Calculations on the (100) surface of orthorhombic LaTiO3 (Pnma) (5.6 Å film) with DFT-PBEsol yield a vacuum work function of 2.64 eV. With DFT-r2SCAN, we obtain for Ba₂SnSiGe₂ (Pc) a near-Fermi-level density of states (DOS, window half-width ≈ 0.4 eV) of 0.140 states/eV per atom and an energy of mixing ΔE_mix (reference states: BaSiGe and BaSnGe, both in space group P2/c) of 11.56 meV/atom. With r2SCAN+D3(BJ), we obtain for Se replacing Cl in ReCl₂Br₂ (Immm) (substitution level 1/12) a theoretical max. energy gap near E_F of 0.219 eV and a theoretical HOMO-LUMO gap of 0.192 eV. With DFT-HSE06, we obtain for Pb replacing Sr (site 2 of 2) in Sr₅Cu₂O₈ (I4/mmm) (substitution level 1/15) a theoretical max. energy gap near E_F of 1.473 eV and a theoretical HOMO-LUMO gap of 1.473 eV.